Calculated properties

HSE06 predicts that MgNiO2 (Pmmm) has a formation energy of -2.2 eV per atom. SevenNet-0 (machine-learned potential) gives Ca2ZnNSb (P21/m) a formation energy of -0.8 eV per atom. SevenNet-0 (machine-learned potential) predicts that CaO6SeTi (P-31c) has a formation energy of -2.1 eV per atom. r²SCAN predicts that TiWAl10 intermetallic (P312) has a formation energy of -0.2 eV per atom.